## Mo growth on Mo(110) by thermal ALD, half-cycle A: Mo(C6H6)(CO)3, half-cycle B: HCHO, doses: 10 Pa for 2 s then 100 Pa for 10 s, with 5 s purges
a mean-field microkinetic model on rev-vdW-DF2 (worse than guessing on published processes) results
remark: this model missed its lab check; the model has no sink for the precursor's carbon, so any that stays limits growth; saturation is unsure, as dense layers rebuild the surface; no growth of Mo, with solid C favoured; that may be false, as this functional puts deposition too far uphill; the precursor alone deposits more if its residues can form a compound
net Mo growth per cycle (400 °C): 0.00 atoms/nm²